Computed values

[r²SCAN] La2Pt3AgGe4 in #21, germanium-site zinc (Zn_{Ge}) (site 3 of 3), sublattice concentration 1/12: density of states within about 0.4 eV of the Fermi energy = 0.445 states/eV per atom
[HSE06] 2H delafossite CuAlO2: theoretical max. energy gap near E_F = 3.491 eV, theoretical highest occupied to lowest unoccupied eigenvalue gap = 3.491 eV